Crystal, Space group, Case, Theory, Remark, Result, experiment
MgPt6Cd(111), #225, -, DFT (PBE), -, surface energy 1.3 J/m², -
"SiC: 4H-SiC with 3 C and 1 H added, and 1 Si removed, in charge state +1, structure fa0c0e", -, -, DFT (r2SCAN), -, energy from the start -0.51 eV, -
LaRh3B2(10-11), #191, -, "PET-MAD, on a structure that it relaxed and DFT didn't", -, "adsorption energy of N by a learned potential, which relaxed the structure -1.69 eV", -
"Si: the Si(001) surface with 1 B, 2 Cl and 3 Si added, structure fb9d25", -, -, DFT (r2SCAN), -, energy from the start -2.74 eV, -
rock-salt ThN, #225, -, r2SCAN+rVV10, -, density 11.93 g/cm³; energy above competing phases -105 meV/atom; cohesive energy 7.37 eV/atom; states at Fermi level 0.50 per eV per atom, "density = 11.9 g/cm³, cohesive energy = 1426 kJ/mol (heats of formation)"
Mg2Cu2GaAl, Cmcm, -, DFT (r2SCAN), -, formation energy -0.2 eV per atom, -
CsYSe2, #194, -, DFT (r2SCAN), -, volume 33 Å³ per atom, -
ThScGe, #139, -, DFT (r2SCAN), the magnetic order is undecided, magnetic moment 0.2 μB per atom, -
fluorite-type BaBr2, -, -, an estimate of Eu²⁺'s light (r2SCAN+U ΔSCF and a learned potential's force constants), -, estimated Stokes shift of Eu²⁺ 0.10 eV; estimated width of Eu²⁺'s emission band at 300 K 118 meV, -
MgGeO3 ilmenite, -, -, DFT (r2SCAN), -, magnetic moment 0.0 μB per atom, -
ZrIr3B4, #176, interstitial H atom, DFT (r2SCAN), -, binding energy of one added H atom -1.59 eV; volume that one added H atom takes up 4.5 Å³; change of the cell's net moment with one H atom added 0.00 μB, -
CsHf2TiTe2(001), #123, another cut, r2SCAN+rVV10, -, surface energy 0.7 J/m², -